a-SiO2 with OH coverage of 4.1 nm⁻², C atom (in C3H7ClSi; bonded to 2 H and 2 C) of the adsorbed product of the step O-H* + O-Si(nPr)Cl2* → (O)2Si(nPr)Cl* + HCl (earlier: Si(nPr)Cl3 binds at O-H and loses Cl as HCl), adsorbate coverage of 0.69 per nm² / r2SCAN on r2SCAN+rVV10 geometries (remark: one small patch, and a learned potential made the glass; the surface is metastable, as it has a lower form; the product may have lower forms) / Bader charge of C (ground state): -0.01 e / Bader charge of C (with the core hole, counting its charge): -1.07 e / adsorbate's gain of Bader electrons with the core hole (which overstates the charge transfer): 0.08
bare W(110), C atom (in C5H5; bonded to H and 2 C, and to W of the surface; C-C 1.47 to 1.48 Å, C-surface W 2.37 Å; one of 2 alike) of the adsorbed product of the step RuCp2 → Ru(C5H5)* + C5H5*, coverage 0.88 per nm² / r2SCAN on r2SCAN+rVV10 geometries (remark: the product may have lower forms) / Bader charge of C (ground state): -0.35 e / Bader charge of C (with the core hole, counting its charge): -1.22 e / adsorbate's gain of Bader electrons with the core hole (which overstates the charge transfer): 0.88 / range of the initial-state C 1s shifts over the like atoms (highest less lowest): 0.25 eV
bare cubic TaN(100), distorted, C atom (bonded to 3 F and C; one of 2 alike) of intact adsorbed hexafluoroacetylacetone (enol), coverage 0.65 per nm² / r2SCAN on r2SCAN+rVV10 geometries (remark: the thin slab distorts; the surface is metastable, as it has a lower form) / Bader charge of C (ground state): 1.77 e / Bader charge of C (with the core hole, counting its charge): 0.76 e / adsorbate's gain of Bader electrons with the core hole (which overstates the charge transfer): 0.57 / range of the initial-state C 1s shifts over the like atoms (highest less lowest): 0.35 eV
silicon in Fd-3m, C replacing Si at the coherent twin interface with (111) twin plane, defect charge of 0 / r2SCAN (VASP) / Bader charge of C (on the site nearest the fault plane): -2.4 e / shortest C-Si distance (on the site nearest the fault plane): 2.013 Å / displacement of C off its site (on the site nearest the fault plane): 0.01 Å / Bader charge of C (far from the fault): -2.4 e / shortest C-Si distance (far from the fault): 2.012 Å / displacement of C off its site (far from the fault): 0.00 Å